1. C<sub>10</sub>H<sub>12</sub>CoN<sub>6</sub>O<sub>6</sub> (C2/c): r²SCAN+rVV10 shifted to the HSE06 gap refractive index at long wavelengths 1.79, electronic permittivity 3.19, refractive index at 589 nm 1.85, birefringence at long wavelengths 0.213, birefringence at 589 nm 0.262, Abbe number 14
2. Na<sub>3</sub>MgMn<sub>2</sub>O<sub>6</sub> (P1): r²SCAN+U shifted to the HSE06 gap refractive index at long wavelengths 2.00, electronic permittivity 4.00, refractive index at 589 nm 2.09, birefringence at long wavelengths 0.203, birefringence at 589 nm 0.236, onset of direct absorption at 1 per μm 2.61 eV
3. Zn<sub>4</sub>B<sub>2</sub>S<sub>6</sub>O<sub>25</sub> (P-3): r²SCAN shifted to the HSE06 gap refractive index at long wavelengths 1.64, electronic permittivity 2.70, refractive index at 589 nm 1.66, birefringence at long wavelengths 0.019, birefringence at 589 nm 0.019, Abbe number 82
4. InTiMoO6 (P42nm): r²SCAN+U shifted to the HSE06 gap refractive index at long wavelengths 2.47, electronic permittivity 6.12, refractive index at 589 nm 2.74, birefringence at long wavelengths 0.007, birefringence at 589 nm 0.047, onset of direct absorption at 1 per μm 2.16 eV